With r2SCAN+rVV10, we obtain for Cl5CsSr2 (space group #71) a vibrational Helmholtz energy A_vib at 50 K of 22 meV atom⁻¹, a vibrational Helmholtz energy A_vib at 100 K of 16 meV atom⁻¹, a vibrational Helmholtz energy A_vib at 200 K of -9 meV atom⁻¹, a vibrational Helmholtz energy A_vib at 298 K of -47 meV atom⁻¹, a vibrational Helmholtz energy A_vib at 600 K of -204 meV atom⁻¹ and a vibrational Helmholtz energy A_vib at 1000 K of -473 meV atom⁻¹.
With r2SCAN+U, we obtain for CuCrO2 (space group P63/mmc) a vibrational Helmholtz energy A_vib at 50 K of 70 meV atom⁻¹, a vibrational Helmholtz energy A_vib at 100 K of 68 meV atom⁻¹, a vibrational Helmholtz energy A_vib at 200 K of 60 meV atom⁻¹, a vibrational Helmholtz energy A_vib at 298 K of 44 meV atom⁻¹, a vibrational Helmholtz energy A_vib at 600 K of -40 meV atom⁻¹ and a vibrational Helmholtz energy A_vib at 1000 K of -206 meV atom⁻¹.
With r²SCAN, we obtain for AuLaOS (space group #67) a vibrational Helmholtz energy A_vib at 50 K of 36 meV atom⁻¹, a vibrational Helmholtz energy A_vib at 100 K of 32 meV atom⁻¹, a vibrational Helmholtz energy A_vib at 200 K of 12 meV atom⁻¹, a vibrational Helmholtz energy A_vib at 298 K of -18 meV atom⁻¹, a vibrational Helmholtz energy A_vib at 600 K of -150 meV atom⁻¹ and a vibrational Helmholtz energy A_vib at 1000 K of -385 meV atom⁻¹.
Calculations on B4DyMo (space group #55) with r²SCAN yield a vibrational Helmholtz energy A_vib at 50 K of 88 meV atom⁻¹, a vibrational Helmholtz energy A_vib at 100 K of 87 meV atom⁻¹, a vibrational Helmholtz energy A_vib at 200 K of 81 meV atom⁻¹, a vibrational Helmholtz energy A_vib at 298 K of 69 meV atom⁻¹, a vibrational Helmholtz energy A_vib at 600 K of 3 meV atom⁻¹ and a vibrational Helmholtz energy A_vib at 1000 K of -139 meV atom⁻¹.
Calculations on Cr(N2H5)2(SO4)2 (space group P-1) with r2SCAN+rVV10 yield a vibrational Helmholtz energy A_vib at 50 K of 196 meV atom⁻¹, a vibrational Helmholtz energy A_vib at 100 K of 195 meV atom⁻¹, a vibrational Helmholtz energy A_vib at 200 K of 189 meV atom⁻¹, a vibrational Helmholtz energy A_vib at 298 K of 179 meV atom⁻¹, a vibrational Helmholtz energy A_vib at 600 K of 127 meV atom⁻¹ and a vibrational Helmholtz energy A_vib at 1000 K of 19 meV atom⁻¹.
Calculations on TbH2Br (space group R-3m) with r2SCAN+rVV10 yield a vibrational Helmholtz energy A_vib at 50 K of 105 meV atom⁻¹, a vibrational Helmholtz energy A_vib at 100 K of 103 meV atom⁻¹, a vibrational Helmholtz energy A_vib at 200 K of 91 meV atom⁻¹, a vibrational Helmholtz energy A_vib at 298 K of 72 meV atom⁻¹, a vibrational Helmholtz energy A_vib at 600 K of -13 meV atom⁻¹ and a vibrational Helmholtz energy A_vib at 1000 K of -175 meV atom⁻¹.
Calculations on BO4ScSr (space group #62) with r²SCAN yield a vibrational Helmholtz energy A_vib at 50 K of 84 meV atom⁻¹, a vibrational Helmholtz energy A_vib at 100 K of 82 meV atom⁻¹, a vibrational Helmholtz energy A_vib at 200 K of 74 meV atom⁻¹, a vibrational Helmholtz energy A_vib at 298 K of 60 meV atom⁻¹, a vibrational Helmholtz energy A_vib at 600 K of -19 meV atom⁻¹ and a vibrational Helmholtz energy A_vib at 1000 K of -175 meV atom⁻¹.
Calculations on CoO4PdZn (space group #74) with r2SCAN+U yield a vibrational Helmholtz energy A_vib at 50 K of 66 meV atom⁻¹, a vibrational Helmholtz energy A_vib at 100 K of 65 meV atom⁻¹, a vibrational Helmholtz energy A_vib at 200 K of 57 meV atom⁻¹, a vibrational Helmholtz energy A_vib at 298 K of 42 meV atom⁻¹, a vibrational Helmholtz energy A_vib at 600 K of -41 meV atom⁻¹ and a vibrational Helmholtz energy A_vib at 1000 K of -207 meV atom⁻¹.
With r²SCAN, we obtain for Mg3N3W (space group #63) a vibrational Helmholtz energy A_vib at 50 K of 70 meV atom⁻¹, a vibrational Helmholtz energy A_vib at 100 K of 69 meV atom⁻¹, a vibrational Helmholtz energy A_vib at 200 K of 62 meV atom⁻¹, a vibrational Helmholtz energy A_vib at 298 K of 47 meV atom⁻¹, a vibrational Helmholtz energy A_vib at 600 K of -31 meV atom⁻¹ and a vibrational Helmholtz energy A_vib at 1000 K of -191 meV atom⁻¹.
Calculations on Heusler Fe2GaV with r²SCAN yield a vibrational Helmholtz energy A_vib at 50 K of 40 meV atom⁻¹, a vibrational Helmholtz energy A_vib at 100 K of 38 meV atom⁻¹, a vibrational Helmholtz energy A_vib at 200 K of 26 meV atom⁻¹, a vibrational Helmholtz energy A_vib at 298 K of 3 meV atom⁻¹, a vibrational Helmholtz energy A_vib at 600 K of -108 meV atom⁻¹ and a vibrational Helmholtz energy A_vib at 1000 K of -314 meV atom⁻¹.
Calculations on GeKNdS4 (space group #4) with r2SCAN+rVV10 yield a vibrational Helmholtz energy A_vib at 50 K of 35 meV atom⁻¹, a vibrational Helmholtz energy A_vib at 100 K of 31 meV atom⁻¹, a vibrational Helmholtz energy A_vib at 200 K of 12 meV atom⁻¹, a vibrational Helmholtz energy A_vib at 298 K of -17 meV atom⁻¹, a vibrational Helmholtz energy A_vib at 600 K of -149 meV atom⁻¹ and a vibrational Helmholtz energy A_vib at 1000 K of -382 meV atom⁻¹.
Calculations on BaCaF7Fe (space group #13) with r2SCAN+U yield a vibrational Helmholtz energy A_vib at 50 K of 46 meV atom⁻¹, a vibrational Helmholtz energy A_vib at 100 K of 44 meV atom⁻¹, a vibrational Helmholtz energy A_vib at 200 K of 30 meV atom⁻¹, a vibrational Helmholtz energy A_vib at 298 K of 7 meV atom⁻¹, a vibrational Helmholtz energy A_vib at 600 K of -104 meV atom⁻¹ and a vibrational Helmholtz energy A_vib at 1000 K of -309 meV atom⁻¹.